Task: estimate the DFT (r2SCAN) result for zirconium-doped R3m InGaZnO₄ with a dopant concentration of 1.4×10²¹ cm⁻³ (11.1% of the zinc sites) (host crystal with unmixed Ga and Zn layers at its undoped r2SCAN lattice constants, regularly spaced neutral dopants, without spin-orbit effects) (remark: not checked against measurements).
Answer: mean energy of the Zr d level in the conduction band (above the valence band edge) 4.90 eV, bottom of the Zr d level in the conduction band (above the valence band edge) 4.74 eV, top of the Zr d level in the conduction band (above the valence band edge) 5.08 eV, filling of the Zr d level in the conduction band 0.0 % and share on Zr of the Zr d level in the conduction band 61 %

Q: What does LAK on r2SCAN geometries give for β-Ga₂O₃ (C2/m) containing Zr_Ga defects at 9.5×10²⁰ cm⁻³ (2.5% of all Ga sites) (dopants: neutral and periodic, site neighbors: 6 O, lattice: undoped r2SCAN, SOC: off) (remark: not checked against measurements)?
A: The mean energy of the Zr d level in the conduction band (above the valence band edge) is 5.27 eV, the bottom of the Zr d level in the conduction band (above the valence band edge) is 4.97 eV, the top of the Zr d level in the conduction band (above the valence band edge) is 5.45 eV, the filling of the Zr d level in the conduction band is 0.0 % and the share on Zr of the Zr d level in the conduction band is 69 %.

Q: What does HSE06 on r2SCAN geometries give for ZnO (P63mc) with Zr on 2.08% of the Zn sites (8.8×10²⁰ cm⁻³) (periodic array of neutral dopants, at the undoped r2SCAN lattice, no spin-orbit coupling) (remark: not checked against measurements)?
A: The mean energy of the Zr d level in the conduction band (above the valence band edge) is 5.48 eV, the bottom of the Zr d level in the conduction band (above the valence band edge) is 5.44 eV, the top of the Zr d level in the conduction band (above the valence band edge) is 5.49 eV, the filling of the Zr d level in the conduction band is 0.0 % and the share on Zr of the Zr d level in the conduction band is 74 %.